At the DFT (LDA) level, B5N3Sb2 (No. 44) shows a formation energy of -0.18 eV per atom.
According to WC, InGaPSb (No. 156) has a formation energy of -0.15 eV per atom.
According to PET-OMAD-S (machine-learned potential), Y2CuAgSn (Amm2) (at 4 GPa) (remark: without LO-TO splitting) has a highest zone-center phonon frequency of 211 cm⁻¹.
At the WC level, Ti3Ir2NiZn3 (No. 189) (in the unit cell of Ti3Ir2NiAl3) (remark: doubtful: the average over energy may be far from the value at the Fermi level itself, and can even change the other way) shows a density of states within about 0.2 eV of the Fermi level of 0.729 states/eV per atom.
At the WC level, Ti3HfAl2C2 (P3m1) shows a volume of 14.4 Å³ per atom.
According to PET-OMat-S (machine-learned potential), In2Al3As5 (R3m) has an elastic constant C44 of 28.65 GPa, a Poisson's ratio (Hill average) of 0.266, a Vickers hardness (empirical estimate) of 4.862 GPa, a longitudinal speed of sound in a polycrystal of 4.788 km/s, a transverse speed of sound in a polycrystal of 2.705 km/s and an elastic Debye temperature of 302.9 K.
According to DFT-r2SCAN, CaRhAl (No. 189) has a resistivity from phonons at 300 K (in the basal plane) of 25.64 μΩ cm, a resistivity from phonons at 300 K (along c) of 33.95 μΩ cm, an electron-phonon coupling constant λ of 0.354 and an electrons' mean free path at 300 K of 7.461 nm.
At the DFT-r2SCAN level, ScBi2SbS6 (P1) shows a static dielectric constant of 30.4.
According to DFT-PBEsol, TiAg2In (F-43m) (on the lattice of ZrAg2In) has an electron-phonon coupling constant λ of 0.437 and an electrons' mean free path at 300 K of 3.649 nm.
At the DFT-HSE06 level, CaMgSb (I4/mmm) shows a volume of 26.8 Å³ per atom.
At the optB88-vdW level, ZrNbAs (No. 139) shows a density of states within about 0.2 eV of the Fermi level of 0.551 states/eV per atom.
According to DFT-r2SCAN, InAl3AsSb3 (Cm) has a volume of 29.0 Å³ per atom.
According to DFT-r2SCAN, FeN2 (Pnnm) (on the lattice of RuN2) (remark: doubtful; without LO-TO splitting) has a highest zone-center phonon frequency of 1306 cm⁻¹.
At the DFT-PBEsol level, AgReO4 (No. 82) (remark: doubtful) shows a hole mass (harmonic mean over directions) of 5.177 m_e.
According to DFT (LDA), CoPt2Ni (No. 10) (-1.2% (001) biaxial strain) has a density of states within about 0.2 eV of the Fermi level of 1.301 states/eV per atom, a mean Fermi velocity of 2.945 10⁵ m/s, a spin polarisation near the Fermi level of -59.83 %, a largest spin moment on one atom of 1.766 μB, an energy relative to the unstrained cell of 6.468 meV/atom and a mean in-plane stress, positive in tension of -6.672 GPa.
According to DFT-PBEsol, TaRhIrAl (No. 47) has a lowest optical phonon at the zone centre (negative if imaginary) of -39.87 cm⁻¹.
According to DFT-r2SCAN, Ba2N2Br (No. 15) has a lattice constant a of 16.09 Å, a lattice constant b of 4.382 Å, a lattice constant c of 7.230 Å, a density of 5.077 g/cm³, a mean distance to the nearest neighbour of 2.215 Å and a β of the conventional cell of 100.9 °.
According to DFT-PBEsol, La2CoRh2Ni (No. 12) (uniaxial strain ε = +1.6% along [010]) has a volume of 16.9 Å³ per atom.
According to DFT-HSE06, Pd2CuSn4 (R-3m) has a computed band gap of 0.00 eV.
According to DFT-PBEsol, PbO2 (No. 12) (uniaxial strain ε = +1% along [010]) has a density of states within about 0.2 eV of the Fermi level of 0.152 states/eV per atom, an energy relative to the unstrained cell of 0.690 meV/atom and a uniaxial stress, positive in tension of 1.482 GPa.
According to DFT-PBEsol, Nb2VAlN2 (No. 44) (remark: without LO-TO splitting) has a highest zone-center phonon frequency of 681 cm⁻¹.
At the DFT-HSE06 level, Mg3Zn4S7 (No. 160) shows a computed band gap of 3.45 eV.
At the DFT-PBEsol level, RuPd3Al4 (No. 229) shows a density of states within about 0.4 eV of the Fermi level of 0.431 states/eV per atom, a shear modulus (Hill average) of 52.93 GPa, a Young's modulus (Hill average) of 145.0 GPa, a highest zone-centre vibration of the computed cell of 314.8 cm⁻¹, an energy of mixing from PdAl and RuAl in the Pm-3m structure of -24.33 meV/atom and a Poisson's ratio (Hill average) of 0.369.
According to PET-OMAD-S (machine-learned potential), Cs4Rb2PAs (No. 187) has a volume of 42.9 Å³ per atom.